First-principles data

formula	theory	CBO (second layer − the first layer) [eV]	VBO (first layer − the second layer) [eV]	calculated energy gap of the first layer [eV]	calculated energy gap of the second layer [eV]
interface of In$_{x}$Ga$_{1-x}$As (x = 0.4375) with In$_{0.25}$Al$_{0.75}$As$_{0.8125}$Sb$_{0.1875}$ (substrate: In$_{0.5}$Al$_{0.5}$As(001))	HSE06 + spin-orbit coupling	0.842	0.180	0.645	1.67